Computed values

We ran HSE06 on extra F atom at an interstitial site near the amorphous HfO$_2$/amorphous In$_3$GaZn$_2$O$_8$ interface (0.6 Å into the amorphous HfO2 from interface 2, bonded to 1 Hf at charge +1, bonded to 2 Hf at charge -1) (remark: one site in one model) and found that its total spin magnetisation in charge state 0 is 1 μB, its d(F–Hf), shortest bond of the F atom, q = 0 is 2.068 Å, its intrinsic atomic orbital (IAO) partial charge of F in charge state 0 is -0.52 e and its peak single-atom spin from Hirshfeld population analysis, on O, in the 0 charge state is 0.56 μB.

We ran HSE06 on an As vacancy near the interface of pseudomorphic Al$_{0.25}$Ga$_{0.75}$As on GaAs(001) (3.5 Å into the GaAs from interface 1, at a site bonded to 4 Ga) (remark: one site in one model) and found that its total spin magnetisation in charge state -1 is 0.00 μB and its R$_{min}$(Ga-Ga) across the vacancy (charge -1) is 2.79 Å.